DFT results

Fm-3m Al(110) on P-3m1 CaI2(0001) / r2SCAN+rVV10 with HSE06 band edges (remark: this method failed a lab check: a barrier's change between two metals on one substrate) / electron barrier 1.29 eV / hole barrier 2.99 eV
AlInP2(001) [P-4m2] [zincblende (100)]/SrTiO3(100) [Pm-3m] stack, lattice match 3 / r2SCAN+rVV10 with HSE06 band edges / valence offset (film less substrate) 1.90 eV / conduction offset (film less substrate) 0.753 eV
CdTe(110) [F-43m]/CaTiO3(001) [Pnma] stack / r2SCAN+rVV10 with HSE06 band edges / valence offset (film less substrate) 2.65 eV / conduction offset (film less substrate) 0.0167 eV
Ba(110)–Ta2C(0001) interface / r2SCAN+rVV10 / work of separation 1.95 J/m² / work of adhesion (at most twice the metal's surface energy) 0.798 J/m² / contact angle 0 degrees / spacing 3.08 Å